First-principles data

r²SCAN+rVV10 predicts that CsPbI2F in P4/mmm has a nearest neighbours (Pb–F) of 2.35 Å, a nearest neighbours (Pb–I) of 3.22 Å and a nearest neighbours (Cs–I) of 3.99 Å. r²SCAN+rVV10 predicts that C14H8ClCrHgNO3 in P21, No. 4 has a nearest neighbours (H–C) of 1.08 Å, a nearest neighbours (C–O) of 1.16 Å, a nearest neighbours (N–C) of 1.33 Å, a nearest neighbours (C–C) of 1.39 Å, a nearest neighbours (Cr–C) of 1.81 Å and a nearest neighbours (Hg–C) of 2.07 Å. r2SCAN predicts that Pd4Si in Cmmm, No. 65 has a nearest neighbours (Pd–Si) of 2.40 Å. r²SCAN+U predicts that CdInPuCl6 in P-31c, No. 163 has a nearest neighbours (Cd–Cl) of 2.65 Å, a nearest neighbours (Pu–Cl) of 2.74 Å and a nearest neighbours (In–Cl) of 3.19 Å.